| compound | space group | case | method | remark | result |
|---|---|---|---|---|---|
| added Hf atom in a-TaC | - | relaxed from the largest voids, mean over sites | RPBE on r²SCAN geometries | not checked against measurements; a learned potential made the glass; the glass settled further at some sites | solution energy with bulk hafnium as the reference state -1.73 eV |
| slab of Si(100)-(2×1) with one NH₂ and one H bonded to every dimer, NH₂ lining one side of the row and H the other | - | etch step (*Si)2(*SiH)Si(NH2) + HCl(g) → (*Si)2(*SiH)SiCl + NH3(g) (HCl replacing NH2), 1.18 nm² cell | r²SCAN+rVV10 | this method missed its lab check on barriers; a higher saddle may lie on the way; the saddle covers only a later part of the step; the saddle covers only part of the step | Ea,rev (from adsorbed products) 0.48 eV |
| Zn2SnO4 (P4122) with Zr on 12.5% of the Sn sites (1.5×10²¹ cm⁻³) | - | periodic array of neutral dopants, at the undoped r2SCAN lattice, site symmetry 2 | DFT-r2SCAN | not checked against measurements | mean Zr nearest-neighbour bond length 2.109 Å; shortest nearest-neighbour bond length at the zirconium atom 2.023 Å; maximum Zr–ligand bond length 2.198 Å; displacement of the Zr atom from its ideal lattice site 0.09 Å; average nearest-neighbor distance of the replaced atom in the undoped crystal 2.076 Å |
| reaction Si2H6* → 2 SiH3* on Si-terminated CoSi2(111) precovered with 1.3 iPr-amd per nm² | - | 1.49 nm² cell, iPr-amd: N,N'-diisopropylacetamidinate | r²SCAN+rVV10//rev-vdW-DF2 | the same calculation in rev-vdW-DF2 missed its lab check on clean surfaces' barriers | activation energy from the adsorbed reactant 0.92 eV; reverse activation barrier from the separately adsorbed products 2.62 eV; Ea,app (from the gas-phase reactant) 0.62 eV |
| substitutional Hf_Si near the interface of HfO₂ with an Si(001) substrate | - | 1.3 Å into the Si from interface 2, the lower (001) face of Si against HfO2, at a site bonded to 4 Si | DFT-HSE06 | one site in one model | net spin moment of the cell at charge 0 0.00 μ_B; minimum bond length at the Hf atom (Hf–O bond), charge state 0 2.092 Å; IAO atomic charge of Hf for the defect in charge state 0 0.76 e |
| GaN(0001) with 3 Cl per 4 outermost Ga atoms | - | etch step *GaCl + *N + HF(g) + HF(g) → *GaCl-F + *N-H + HF(g), where F is shared with Ga and Ga (HF splitting its H-F bond over GaCl and N, with a second HF as the proton's relay), at a site where one N atom starts bonded to Ga at 1.93, Ga at 1.94, Ga at 1.95, Ga at 1.98 Å, 1.05 nm² cell | HSE06-D3(BJ)//r²SCAN+rVV10 | not checked against measurements; other bonds change too; the polar slab has an unscreened field | ΔEco-ads of the two molecules prior to reaction (negative means binding) -0.89 eV; ΔE (separated reactants → separated products, best site) 0.53 eV |
| amorphous InGaZnO4 (cooled at 270 K/ps) | - | O atom (neighbours Zn at 1.93 Å (which has 4 O), Zn at 1.99 Å (5 O), Zn at 2.03 Å (6 O), In at 2.09 Å (5 O)), defect-free, quenched sample 7, 1 eV broadening, energy scale calibrated to ZnO's measured peak | r²SCAN with a full core hole | such values missed their lab check; a learned potential made the glass | leading-edge position of the O K-edge XAS at σ_abs = 0.25 Mb 531.60 eV; normalized first moment of the O K-edge XAS spectrum over 528–548 eV 538.83 eV; position of the 1st of 3 absorption peaks at the O K edge 535.0 eV; E_peak (O K-edge XAS, 2nd of 3 peaks) 536.9 eV; O K-edge absorption peak energy (3rd of 3 peaks) 541.3 eV |
| monoclinic O₂Zr | P2₁/c, no. 14 | nearest-neighbor C_O–Y_Zr pair, charge 0, spin 1/2, on the O site with 3 Zr at a mean 2.09 Å, about C1 symmetry, nucleus: Y with 6 O at 2.17 to 2.36 Å and 1 C at 2.87 Å, part of the defect, 2.87 Å from the atom with the most spin | PBEsol on HSE06 geometries | - | net unpaired spin inside the atomic Voronoi polyhedron 0.004 electrons |
| bare Ta(110) | - | surface Ta atom (bonded to H and 10 Ta, and to C of the adsorbate; 0.1 Å above the adsorbate-free surface's top heavy atom; one of 3 alike) beside reacted InMe3 (split into CH3In (on Ta) and 2 × CH3 (on Ta)), coverage 0.81 per nm² | PBEsol ΔSCF on r²SCAN+rVV10 geometries | its lab check passed, but had no case like this; other products may be lower | Ta 4f7/2 binding energy (referenced to the Fermi level, calibrated to one measured line) 22.02 eV; Ta 4f7/2 binding energy shift relative to the substrate peak 0.45 eV |
| dissociation of adsorbed HCOOH to adsorbed CHOH and O on Ru(0001) with 2.5 preadsorbed acetylacetonate ligands per nm² | - | 1.59 nm² cell, acac: acetylacetonate | optB88-vdW//rev-vdW-DF2 | the same calculation in rev-vdW-DF2 missed its lab check on clean surfaces' barriers; any barrier to entering the layer is left out | Ea,app (from the gas-phase reactant) -0.05 eV |
| diamond-cubic Ge | Fd-3m | S on Ge's site next to a vacancy of Ge, at the measured lattice, charge -1, spin 1/2, about Cs symmetry | r²SCAN on HSE06 geometries | probably depends on the cell's size; sensitive to the k-mesh | total spin population on the Ge atoms 0.99 electrons; total spin population on the S atoms 0.01 electrons |
| OH-terminated α-quartz SiO₂(0001) with 9.7 OH nm⁻² as geminal silanols | - | C atom (in C2H6Al; bonded to 3 H and Al; one of 2 alike) of the adsorbed product of the step O-H* + AlMe3 → O-AlMe2* + CH4, coverage 0.70 per nm² | HSE06 ΔSCF on r²SCAN+rVV10 geometries | not checked against measurements; the product may have lower forms | C 1s core-level shift with respect to C bound to 3 H and Al in gaseous TMA -0.84 eV |